- dissolved hydrogen in molybdenum containing 1000 parts per million rhodium at 100 °C: PBE with harmonic solubility and trapping log10 of the apparent Sieverts constant in mol m⁻³ Pa^(−1/2) -7.34